Calculated properties

EV93 predicts that As4GaIn4P (R3m) has a theoretical E_g^dir of 0.281 eV.